DFT results

With r²SCAN+rVV10, we obtain for NaTl3Cl6 (P21/c) an average QTAIM atomic volume of Na of 8.8 Å3, an average QTAIM atomic volume of Tl of 26.5 Å3 and an average QTAIM atomic volume of Cl of 31.0 Å3.
With r²SCAN, we obtain for La2AuAs2O (C2/m) an average QTAIM atomic volume of La of 20.8 Å3, an average QTAIM atomic volume of Au of 25.8 Å3, an average QTAIM atomic volume of As of 26.5 Å3 and an average QTAIM atomic volume of O of 14.3 Å3.
With r²SCAN, we obtain for LaAu4Ga4 (P4_2/nmc) an average QTAIM atomic volume of La of 23.7 Å3, an average QTAIM atomic volume of Au of 23.5 Å3 and an average QTAIM atomic volume of Ga of 14.7 Å3.
Calculations on C13H9F2NO (P-1) with r²SCAN+rVV10 yield an average QTAIM atomic volume of C of 9.7 Å3, an average QTAIM atomic volume of H of 5.4 Å3, an average QTAIM atomic volume of O of 17.9 Å3, an average QTAIM atomic volume of N of 13.7 Å3 and an average QTAIM atomic volume of F of 15.1 Å3.
With r²SCAN+rVV10, we obtain for KHgSb (P63/mmc) an average QTAIM atomic volume of K of 22.4 Å3, an average QTAIM atomic volume of Hg of 34.4 Å3 and an average QTAIM atomic volume of Sb of 43.3 Å3.
Calculations on Sc2Ta4Sn3C3 (C2/c) with r²SCAN yield an average QTAIM atomic volume of Sc of 10.2 Å3, an average QTAIM atomic volume of Ta of 14.6 Å3, an average QTAIM atomic volume of Sn of 25.4 Å3 and an average QTAIM atomic volume of C of 12.9 Å3.
With r²SCAN, we obtain for Ba2Co12Si7 (P-6) an average QTAIM atomic volume of Ba of 20.7 Å3, an average QTAIM atomic volume of Co of 12.6 Å3 and an average QTAIM atomic volume of Si of 13.0 Å3.
With r²SCAN+rVV10, we obtain for Ce2Pb3Bi3 (Pmmm) an average QTAIM atomic volume of Ce of 23.4 Å3, an average QTAIM atomic volume of Pb of 30.3 Å3 and an average QTAIM atomic volume of Bi of 33.5 Å3.